{"compound": "orthorhombic AsIn3S2", "space_group": "Pmma", "method": "HSE06", "calculated direct gap Eg^dir [eV]": 1.21, "calculated band gap in the presence of spin-orbit coupling [eV]": 1.20}